Computed values

formula  system  functional  remark  ΔE‡ (from the adsorbed state) [eV]  apparent barrier (transition state vs. separated reactants) [eV]
amorphous Al2O3 with 7.2 OH per nm², carrying the product of Mo(cht)(CO)3 → Mo(cht)(CO)2* + CO  reaction Mo(cht)(CO)2* + H2 → MoH(CO)2(cht·H)*, 1.11 nm² supercell  ωB97M-V//r2SCAN+rVV10  not checked against measurements; a higher saddle may lie on the way; one patch of a glass that a learned potential made; the slab has a lower form  1.48  1.32